Calculated properties

We ran DFT (r2SCAN) on HfMn4Ta (P-6m2, hexagonal) and found that its minimum Mn–Mn interatomic distance is 2.45 angstrom, its minimum Ta–Ta interatomic distance is 2.84 angstrom and its Hf–Mn nearest-neighbor distance is 2.92 angstrom.

We ran DFT (r2SCAN) on Cd2ZrF8 (I-42m) and found that its Zr–F nearest-neighbor distance is 2.02 angstrom and its Cd–F nearest-neighbor distance is 2.17 angstrom.

When BaMg4Zn4 (P42/nmc, tetragonal) is calculated with DFT (r2SCAN), the minimum Zn–Zn interatomic distance is 2.43 angstrom, the Mg–Zn nearest-neighbor distance is 2.74 angstrom and the Ba–Zn nearest-neighbor distance is 3.70 angstrom.

When MgZr6Bi (Amm2) is calculated with DFT (r2SCAN), the Mg–Zr nearest-neighbor distance is 3.13 angstrom, the minimum Zr–Zr interatomic distance is 3.14 angstrom and the Zr–Bi nearest-neighbor distance is 3.17 angstrom.

We ran r²SCAN+rVV10 on Br6CsHTc (P-1, triclinic) and found that its H–Br nearest-neighbor distance is 1.70 angstrom, its Tc–Br nearest-neighbor distance is 2.49 angstrom and its Cs–Br nearest-neighbor distance is 3.71 angstrom.

We ran DFT (r2SCAN) on Fe3HfSi2 (C2/m, monoclinic) and found that its Fe–Si nearest-neighbor distance is 2.23 angstrom, its minimum Fe–Fe interatomic distance is 2.42 angstrom and its Hf–Si nearest-neighbor distance is 2.80 angstrom.

We ran DFT (r2SCAN) on Au4Sr3Zn2 (C2/m, monoclinic) and found that its Au–Zn nearest-neighbor distance is 2.61 angstrom and its Sr–Au nearest-neighbor distance is 3.18 angstrom.

We ran DFT (r2SCAN) on Ta4Ir5Sb5 (I-4) and found that its Ta–Ir nearest-neighbor distance is 2.58 angstrom and its Ir–Sb nearest-neighbor distance is 2.62 angstrom.

We ran DFT (r2SCAN) on Cu4ScZn4 (I4/mmm, tetragonal) and found that its minimum Cu–Cu interatomic distance is 2.50 angstrom, its Cu–Zn nearest-neighbor distance is 2.62 angstrom and its Sc–Cu nearest-neighbor distance is 2.70 angstrom.

When CoMg3Y4 (P4/mmm, tetragonal) is calculated with DFT (r2SCAN), the Y–Co nearest-neighbor distance is 2.97 angstrom and the Y–Mg nearest-neighbor distance is 3.31 angstrom.

When BiCu3Ni4O12 (Im-3, cubic) is calculated with r²SCAN+U, the Cu–O nearest-neighbor distance is 1.85 angstrom, the Ni–O nearest-neighbor distance is 1.95 angstrom and the Bi–O nearest-neighbor distance is 2.58 angstrom.

When As4Co3Ni (Pm, monoclinic) is calculated with DFT (r2SCAN), the Co–As nearest-neighbor distance is 2.30 angstrom and the Ni–As nearest-neighbor distance is 2.35 angstrom.